compound & space group & case & theory & remark & result \\
\hline
rhombohedral LaAlO$_{3}$ & R$\bar{3}$c & N–vacancy defect pair (N$_{O}$–v$_{Al}$), in its lowest form at each charge & r2SCAN & rough, as the host's stress is far from linear; the pair may not be bound; not checked against measurements & d(E$_{T}$ − E$_{V}$)/dp, +1/-3 level 9 meV/GPa; pressure coefficient of E$_{C}$ − ε(+1/-3) -15 meV/GPa \\
alpha-quartz SiO$_{2}$ & P3$_{2}$21 & C–Mg defect pair (C$_{Si}$–Mg$_{Si}$), in its lowest form at each charge & r2SCAN & depends on the cell's size; not checked against measurements & d(E$_{T}$ − E$_{V}$)/dp, 0/-1 level 88 meV/GPa; pressure coefficient of E$_{C}$ − ε(0/-1) 5 meV/GPa \\
A-La$_{2}$O$_{3}$ & - & Hf–vacancy defect pair (Hf$_{La}$–v$_{O}$), in its lowest form at each charge & HSE06 & an unsure charge correction; not checked against measurements & d(E$_{T}$ − E$_{V}$)/dp, +3/+2 level -31 meV/GPa; pressure coefficient of E$_{C}$ − ε(+3/+2) 36 meV/GPa \\